Computed values

[r2SCAN meta-GGA] HfZrCuAgSn4 (Pm), 2 + 2 superlattice: mean distance from Cu to its 12 nearest neighbours = 2.950 Å, mean distance from Ag to its 12 nearest neighbours = 2.986 Å
[r2SCAN meta-GGA] AgCuPd3Sb (Pmmm), SL with (m, n) = (1, 1): mean distance from Cu to its 12 nearest neighbours = 2.793 Å